An O atom (bonded to 4 In at 2.14 to 2.20 Å) in amorphous In-Ga-Zn-O (In:Ga:Zn = 3:1:1) (non-defective cell, melt-quench realization 1) was studied in HSE06 on r2SCAN geometries (remark: such values missed their lab check; a learned potential made the glass), where its ¹⁷O quadrupolar coupling constant C_Q equals -2.46 MHz.
An O atom (bonded to 2 In and 1 Zn; 3.07 Å from the defect) at an O vacancy (charge 0; the missing O was bonded to 1 Ga and 2 Zn; nearest metals Ga at 1.6 Å, Zn at 1.7 Å, Zn at 1.7 Å, Zn at 3.0 Å and Zn at 3.2 Å) in amorphous In-Ga-Zn-O (In:Ga:Zn = 5:1:3) was studied in HSE06 on r2SCAN geometries (remark: such values missed their lab check; a learned potential made the glass), where its ¹⁷O quadrupolar coupling constant C_Q equals 5.94 MHz.